## ScZrBi2 (Pnnm, no. 58)
r²SCAN+rVV10 results
shear modulus: 42 GPa
Young's modulus E: 106 GPa

## TiNb3N6 (P21/m, no. 11)
r2SCAN results
shear modulus: 163 GPa
Young's modulus E: 418 GPa

## Cs2NaYH3F3 (R-3m, no. 166)
r2SCAN results
shear modulus: 13 GPa
Young's modulus E: 32 GPa

## BeZnAsI (P3m1, no. 156)
r²SCAN+rVV10 results
shear modulus: 14 GPa
Young's modulus E: 38 GPa

## RbSbS3 (Pca21, no. 29)
r²SCAN+rVV10 results
shear modulus: 10 GPa
Young's modulus E: 26 GPa

## Ca9W2O9 (I4/mmm, no. 139)
r2SCAN results
shear modulus: 85 GPa
Young's modulus E: 209 GPa

## Zr2CuN (P63/mmc)
r2SCAN results
shear modulus: 30 GPa
Young's modulus E: 84 GPa

## YNi4Ga (Cmmm)
r2SCAN results
shear modulus: 72 GPa
Young's modulus E: 186 GPa

## Ga2SbO5 (Cmcm)
r²SCAN+rVV10 results
shear modulus: 51 GPa
Young's modulus E: 138 GPa

## FeCo2Pt6 (P-31m)
r2SCAN results
shear modulus: 77 GPa
Young's modulus E: 209 GPa

## Rb3Y18Sn4Se17 (C2/m)
PBEsol results
shear modulus: 34 GPa
Young's modulus E: 86 GPa

## SrCdHf2O6 (P42/nmc, no. 137)
r2SCAN results
shear modulus: 96 GPa
Young's modulus E: 246 GPa